Calculated properties

r2SCAN+rVV10 predicts that the 197Au Mössbauer spectrum of orthorhombic BaAu₂GeSe₄ (I222) has a quadrupole splitting ΔEQ of Au of -4.17 mm/s, a principal component of the electric field gradient at the gold site of -39.3 ×10²¹ V/m² and an asymmetry parameter of the electric field gradient at Au of 0.08.

r²SCAN gives Li4YOsO6 (C2) a principal component of the electric field gradient at the osmium site of -1.78 ×10²¹ V/m², an asymmetry parameter of the electric field gradient at Os of 0.69, an unsigned quadrupole coupling constant (QCC) of Os of 37.0 MHz and a highest Os NQR frequency of 19.9 MHz.

r²SCAN predicts that orthorhombic Ni₂MnIrO₈ (Cmmm) has a spin wave stiffness D of 891 meV Å² and an exchange stiffness constant of 4.1 pJ/m.

r²SCAN predicts that trigonal SrRuOsO₆ (P312) has a square root of the c-axis mean-square displacement (MSD) of O at 298 K of 0.098 angstrom and an O RMS displacement ⊥ c at 298 K of 0.087 angstrom.

r2SCAN with spin–orbit coupling predicts that VCr2Co5 (I4/mmm) has a chromium orbital moment m_orb for S ∥ c of -0.010 μB and a Cr orbital moment for magnetization along the a axis of -0.004 μB.

r2SCAN with HSE06's shift gives glassy Sb–Te–Se (15 at.% Sb, 75 at.% Te and 10 at.% Se) a calculated Tauc band gap of 0.725 eV.

r²SCAN predicts that the 193Ir Mössbauer spectrum of tetragonal ZrRhIrGa (I4̄m2) has a quadrupole splitting ΔEQ of Ir of 1.42 mm/s, a principal component of the electric field gradient at the iridium site of 9.19 ×10²¹ V/m² and an asymmetry parameter of the electric field gradient at Ir of 0.00.

r2SCAN+rVV10 predicts that orthorhombic LiAuThTe₃ (Cmcm) has a principal component of the electric field gradient at the gold site of 0.89 ×10²¹ V/m² and an asymmetry parameter of the electric field gradient at Au of 0.15.

HSE06 with spin–orbit coupling gives holes in orthorhombic BaLa₂Ti₃O₁₀ (Cmcm) an absolute Seebeck coefficient S(T = 600 K) at doping level N = 1e+18 cm⁻³ of 783 μV/K, an absolute Seebeck coefficient S(T = 600 K) at doping level N = 1e+19 cm⁻³ of 585 μV/K, an absolute Seebeck coefficient S(T = 600 K) at doping level N = 1e+20 cm⁻³ of 387 μV/K and an absolute Seebeck coefficient S(T = 600 K) at doping level N = 1e+21 cm⁻³ of 197 μV/K.

HSE gives the point defect Na_{Ge} in diamond-cubic germanium (Fd3̄m) a charge-state transition level (2-/1-) referenced to the VBM of 0.47 eV, a charge-state transition level (2-/1-) under the CBM of 0.29 eV, a charge-state transition level (3-/2-) referenced to the VBM of 0.61 eV and a charge-state transition level (3-/2-) under the CBM of 0.16 eV.

r2SCAN with HSE06 band edges gives O on F's site in Sr2TeF2 (I4/mmm) (in the growth that favours it most) a formation energy at the VBM for charge state 0 of 0.64 eV and a formation energy at the VBM for charge state -1 of 0.71 eV.

r²SCAN predicts that MgPt4 (I4/m) has a principal component of the electric field gradient at the platinum site of -3.05 ×10²¹ V/m² and an asymmetry parameter of the electric field gradient at Pt of 0.78.

r2SCAN+rVV10 predicts that Ca6AuN (C2/m) has a principal component of the electric field gradient at the gold site of 10.6 ×10²¹ V/m², an asymmetry parameter of the electric field gradient at Au of 0.57, an unsigned quadrupole coupling constant (QCC) of Au of 140 MHz, a highest Au NQR frequency of 73.6 MHz, a principal component of the electric field gradient at the nitrogen site of 0.36 ×10²¹ V/m² and an asymmetry parameter of the electric field gradient at N of 0.53.

r2SCAN+U predicts that quadruple perovskite CaCu₃Mn₄O₁₂ (at 300 K) has a cutoff frequency for 50% of the phonon heat transport of 81 cm-1 and a cutoff frequency for 90% of the phonon heat transport of 239 cm-1.

r2SCAN with spin–orbit coupling predicts that monoclinic SrCrN₂ (P2₁/c) has a MCA constant of 0.079 MJ/m³ and a magneto-crystalline anisotropy energy E_MCA of 0.029 meV per magnetic atom.

r2SCAN with spin–orbit coupling gives orthorhombic MnCo₄Ga₃ (Pmmm) a MCA constant of 0.35 MJ/m³, a magneto-crystalline anisotropy energy E_MCA of 0.041 meV per magnetic atom, a magnetic anisotropy field HK of 1.4 T, a magnetic hardness parameter κ of 1.06 and a theoretical maximum energy product of 78 kJ/m³.

r2SCAN+U predicts that KEuCuH4 (P21/m) has a magnetic ordering (Curie) temperature of 7.0 K, a mean-field transition temperature TMF of 20 K, a Curie-Weiss temperature θCW of 20 K, a magnon band width of 3.4 meV, a spin wave stiffness D of 1.1 meV Å² and an exchange stiffness constant of 0.03 pJ/m.

r2SCAN with spin–orbit coupling gives hexagonal Fe₂HfSb (P6₃/mmc) a m_orb(Hf) for M ∥ [120] of -0.031 μB.

HSE gives rhombohedral Sr₂NiOsO₆ (R3̄) a highest Ni on-site moment magnitude within atom-centered spheres of 1.77 μB, a highest Os on-site moment magnitude within atom-centered spheres of 1.09 μB and a highest O on-site moment magnitude within atom-centered spheres of 0.14 μB.

r2SCAN+rVV10 predicts that monoclinic AgGe₃Te₄ (Pm) has an elastic anisotropy index Aᵁ of 2.1.

r²SCAN predicts that tetragonal ScAsS (P4/nmm) has a visible transmittance T_vis at a film thickness of 10 nm of 31 %.

r²SCAN gives orthorhombic Sc₅CoPd₂ (Pbam) a mean Co spin moment together with the spin it induces in its surroundings of 0.70 μB.

r2SCAN+rVV10 shifted to the HSE06 gap predicts that monoclinic Ag₂U₃S₈ (C2/m) has a calculated absorption onset energy minus bandgap of 0.08 eV, an energy at which direct absorption first reaches 10 per micrometre of 0.46 eV, an α at 589 nm (direct transitions only) of 14 per μm and a maximum theoretical PV efficiency for a 0.5-micrometer-thick absorber (direct absorption only) of 6.3 %.

r2SCAN with spin–orbit coupling predicts that holes in hexagonal beryllium sulfide (P6₃mc) has an absolute Seebeck coefficient S(T = 600 K) at doping level N = 1e+18 cm⁻³ of 656 μV/K, an absolute Seebeck coefficient S(T = 600 K) at doping level N = 1e+19 cm⁻³ of 459 μV/K, an absolute Seebeck coefficient S(T = 600 K) at doping level N = 1e+20 cm⁻³ of 271 μV/K and an absolute Seebeck coefficient S(T = 600 K) at doping level N = 1e+21 cm⁻³ of 119 μV/K.

r2SCAN+rVV10 and r2SCAN predicts that hexagonal KZnSb (P6₃/mmc) has a polaronic hole mass of 0.36 m0.

PBE0 gives Cl_{O}-Hf_{Al} in alpha-aluminum oxide a binding energy Eb (Cl_{O}¹⁺ + Hf_{Al}¹⁺ -> (Cl_{O}–Hf_{Al})²⁺, isolated defects minus complex) of -0.48 eV and a binding energy Eb (Cl_{O}¹⁺ + Hf_{Al}⁰ -> (Cl_{O}–Hf_{Al})¹⁺, isolated defects minus complex) of 0.28 eV.

r²SCAN gives the 197Au Mössbauer spectrum of monoclinic AuSbO₄ (C2/c) a quadrupole splitting ΔEQ of Au of 1.56 mm/s, a principal component of the electric field gradient at the gold site of 14.5 ×10²¹ V/m² and an asymmetry parameter of the electric field gradient at Au of 0.32.

HSE06 with spin–orbit coupling gives holes in monoclinic lithium trititanate (P2₁/m) (remark: The holes are so heavy that they may hop rather than move in bands, which the calculation assumes) a (S²σ/τ)_max at T = 600 K of 14 ×10¹⁰ W/(m K² s) and a (S²σ/τ)_max at T = 900 K of 16 ×10¹⁰ W/(m K² s).

r²SCAN gives PdPt2Te4 (C2/m) an asymmetry parameter of the electric field gradient at Pd of 0.36, a principal component of the electric field gradient at the platinum site of 4.52 ×10²¹ V/m² and an asymmetry parameter of the electric field gradient at Pt of 0.43.

r²SCAN gives rhombohedral Pt₃AlB (R3̄c) a principal component of the electric field gradient at the platinum site of -20.8 ×10²¹ V/m² and an asymmetry parameter of the electric field gradient at Pt of 0.70.

r²SCAN predicts that orthorhombic Ca₃Cu₂Ga₉ (Immm) has a Poisson ratio (ν) of 0.20 and an elastic anisotropy index Aᵁ of 0.24.

r²SCAN gives orthorhombic Sm₂ReC₂ (Pnma) an enthalpy of formation of -0.5 eV per atom.